Compound  System  Functional  Formation enthalpy [eV]
alpha-LiSiNO  neutral nitrogen vacancy (V_N), 32-atom cell, μ_i = μ_i(pure element)  PBE  5.3